Simulation summary

crystal  space group  case  functional  remark  surface energy γ [J/m²]
(001) Sc3Se surface  Cmcm, No. 63  8.5 Å thick  hybrid DFT (HSE06)  doubtful: it includes the strain energy of another functional's geometry  1.5
Cs2PaF7  C2/c  (001) surface, 7.0 Å film  r2SCAN+SOC  doubtful: it includes the strain energy of another functional's geometry  0.2
(100) Bi2CsF7 surface  Cmmm, No. 65  7.3 Å thick  HISS  doubtful: it includes the strain energy of another functional's geometry  0.2
(100) AgLuTe2 surface  P-421m, No. 113  6.9 Å thick  hybrid DFT (HSE06)  -  0.3
(11-20) Pt2PdSb2 surface  R-3m, No. 166  8.0 Å thick  hybrid DFT (HSE06)  doubtful: it includes the strain energy of another functional's geometry  1.2
CaNi4Sn2  I4/mcm  (101) surface, 13.6 Å film  CHGNet 0.3.0 (machine-learned potential)  -  0.9
(101) BiZr2O2 surface  I4/mmm, No. 139  7.1 Å thick  SevenNet-l3i5 (machine-learned potential)  -  0.8
(11-20) Sn4CuAuCo2 surface  P-3m1, No. 164  10.1 Å thick  DFT (r2SCAN)  -  1.2
Hf3RhCo2Al3  P-62m  (10-10) surface, 11.9 Å film  DFT (LDA)  doubtful: it includes the strain energy of another functional's geometry  2.4
La3Pd3Ge  Imm2  (010) surface, 4.3 Å film  r2SCAN+SOC  doubtful: it includes the strain energy of another functional's geometry  1.0
Nb2Co3Al  P63/mmc  (10-10) surface, 12.6 Å film  DFT (PBEsol)  -  3.0
(100) CuAg4 surface  I4/m, No. 87  9.5 Å thick  vdW-DF-C09  doubtful: it includes the strain energy of another functional's geometry  1.6
(100) In2Ir surface  I4/mcm, No. 140  12.8 Å thick  DFT (r2SCAN)  -  1.1
(100) IrLaMgGe2 surface  I-4m2, No. 119  10.4 Å thick  r2SCAN+SOC  doubtful: it includes the strain energy of another functional's geometry  1.3
PtAuAg2  Pmm2  (110) surface, 4.6 Å film  MACE-MPA-0 (machine-learned potential)  -  0.9
(11-20) AlTi2C surface  R3m, No. 160  6.1 Å thick  PET-OMat-S (machine-learned potential)  -  2.2
HfNiGe  P63mc  (10-10) surface, 10.6 Å film  PET-OMat-S (machine-learned potential)  -  2.0
WSb2S  C2/m  (110) surface, 9.4 Å film  r2SCAN+SOC  doubtful: it includes the strain energy of another functional's geometry  0.9
(110) Al2Ag5 surface  I4/mmm, No. 139  10.8 Å thick  SOGGA  doubtful: it includes the strain energy of another functional's geometry  1.2
TiNbSb  P4/nmm  (100) surface, 8.8 Å film  optB86b-vdW  doubtful: it includes the strain energy of another functional's geometry  1.9
(10-11) Cu2Pt2Co surface  R-3m, No. 166  4.6 Å thick  DFT (PBEsol)  -  2.1
(100) Ir4YGe6 surface  I-42m, No. 121  9.9 Å thick  DFT (r2SCAN)  -  1.9
(101) AgLaOSe surface  P4/nmm, No. 129  11.2 Å thick  hybrid DFT (HSE06)  -  0.7
Ti2Nb3N5  C2/m  (010) surface, 6.5 Å film  hybrid DFT (HSE06)  doubtful: it includes the strain energy of another functional's geometry  1.5